DFT results

Calculations on SiH₃ on O-precovered Mo(110) (10.7 O/nm²) (1.12 nm² cell) with r2SCAN+rVV10//rev-vdW-DF2 (remark: the same calculation in rev-vdW-DF2 missed its lab check on clean surfaces; the layer rearranges into a higher form than its reference, and a lower one may exist; an adsorbed state may be short-lived; the layer has a lower arrangement that the search missed) yield a formation energy relative to SiH₄(g) and H₂(g) of -1.44 eV and an adsorption energy relative to that on the clean surface (positive = destabilized) of 0.92 eV.
Calculations on CH₃N adsorbed on Si-terminated IrSi(011) (axes b < a < c) with rev-vdW-DF2 (remark: this method missed its lab check) yield a formation energy relative to CH₄(g), NH₃(g) and H₂(g) of 1.19 eV.
With r2SCAN+rVV10, we obtain for the Ag_n cluster (n = 6) adsorbed on a 1T-phase HfS₂ monolayer (lowest flat-lying form) a minimum Ag–Ag distance within the cluster of 2.68 Å, a nearest-neighbour distance to surface S of 2.54 Å, an overall charge state of the cluster from Bader charge analysis of 0.67 e, a μ_spin(cluster), Hirshfeld of 0.0 μB and an E_adh, frozen free-cluster reference (positive = bound) of 2.37 eV.
With transition-state theory on optB88-vdW//r2SCAN+rVV10, we obtain for RuO4 adsorbed on a full inhibitor layer of ethanethiol (bound by EtSH → C2H5S* + ½ H2; 6.3 per nm²), less one molecule per cell, on Ru(0001) (clean surface) (1.57 nm² cell, gas at 10 Pa) (remark: not checked against measurements; its electronic state is in doubt; the inhibitors move aside, over an unknown barrier; with estimated vibrations) a log10 of the equilibrium fractional coverage by the intact molecule at 250 °C, ignoring reactions of 0.0.
Calculations on the product complex for the gas-phase ligand-exchange reaction ZrCl₄ + Si₂H₆ → ZrHCl₃ + SiH₃SiH₂Cl (singlet) with ωB97X-D3(BJ) yield a relative entropy at 298 K and 1 bar (vs. separated reactants) of -153.6 J/(mol K), a r_Zr–Si (extra reactant–reactant bond) of 3.23 Å, an order of the additional zirconium-silicon bond between the two reacting species from Mayer analysis of 0.19, a r_Zr–H (extra reactant–reactant bond) of 2.25 Å, an order of the additional zirconium-hydrogen bond between the two reacting species from Mayer analysis of 0.17 and a net charge of the first reactant fragment from Hirshfeld population analysis of -0.10 e.
Calculations on a single Mg_Al defect in the first atomic layer of Al₃Sc(111) (Al/Sc termination) with rev-vdW-DF2 yield a Mg height above the topmost atoms of the clean surface of 0.26 Å, an off-center displacement of Mg of 0.26 Å, a d_min(Mg–Al) of 2.93 Å, a d_min(Mg–Sc) of 2.99 Å, a net Bader charge of Mg of 1.15 e and a maximum displacement of the host atoms of 0.08 Å.
With rev-vdW-DF2, we obtain for the loss of one H atom from adsorbed CH₃N(CH₃)CH₂CHN(CH₃)CH₃ to the Co(0001) surface, leaving CH₃N(CH₃)CHCHN(CH₃)CH₃* and H* (remark: not checked against measurements) a reaction energy at infinite separation of the adsorbed species of -0.29 eV.
Calculations on the gas-phase dissociative ionization e⁻ + Et2O → CH3CHOCH2CH3 + H⁺ + 2 e⁻ (parent molecule: diethyl ether) with ωB97M-V//ωB97X-D3(BJ) yield an Eth (thermochemical, 0 K) of 17.44 eV.
Calculations on NiCp2 adsorbed on amorphous Al2O3 with 7.2 OH per nm² (coverage 0.90 per nm², intact) with r2SCAN+rVV10 (remark: one small patch, and a learned potential made the glass; the surface is metastable, as it has a lower form) yield a Bader charge on the adsorbate (net, positive for electron loss) of 0.02 e, a vacuum level shift ΔE_vac due to adsorption of -0.19 eV and an adsorbate spin magnetic moment from Hirshfeld partitioning (absolute value) of 1.98 μB.
Calculations on β-LiPb (space group Pm3̄m) (r2SCAN structure) with r2SCAN+SOC (remark: the lattice has imaginary phonons at 295 K in one or more functionals) yield a ballistic-limit conductance per cross-sectional area, current crossing the (001) plane of 0.621 ×10¹⁵ S/m², a ballistic-limit conductance per cross-sectional area, current crossing the (110) plane of 0.725 ×10¹⁵ S/m² and a ballistic-limit conductance per cross-sectional area, current crossing the (111) plane of 0.796 ×10¹⁵ S/m².
With r2SCAN+rVV10 with HSE06 band edges, we obtain for the F interstitial in Te-I (with the pure elements as reservoirs) (remark: an unsure finite-size correction; a lower state may be missing; not checked against measurements) an E_form (EF at midgap) of -1.68 eV and a favoured charge state with the Fermi energy at the middle of the band gap of 1 e.
Calculations on Nb on a lattice site in diamond cubic Si (space group Fd3̄m) (net spin 0 μB at charge +1 and 1 μB at charge 0) with r²SCAN (remark: such values missed their lab check) yield a structural relaxation energy of the q = +1 state from the atomic positions of the q = 0 state of 0.31 eV and a structural relaxation energy of the q = 0 state from the atomic positions of the q = +1 state of 0.28 eV.